Computed values

With DFT-HSE06, we obtain for AgAlSeTe in I212121 a mass density of 5.112 g cm⁻³, a mean nearest-neighbour distance of 2.543 Å, a unit-cell parameter a of 6.125 Å, a unit cell dimension b of 6.313 Å, a unit-cell parameter c of 11.47 Å and a mean bond length at the Te site for 4-fold coordination of 2.692 Å. Calculations on a (1 1 0)-oriented Ga4PdSc5 surface in P4/mmm (slab thickness = 9.4 Å) with r²SCAN+SOC yield a WF of 3.8 eV. With r²SCAN+rVV10, we obtain for AlMnTe4 in P2/m an average interlayer spacing of 6.031 Å. With DFT-PBEsol, we obtain for LuO3Y in R3c (remark: doubtful) a harmonic average of the effective mass of holes over crystal directions of 2.134 mₑ.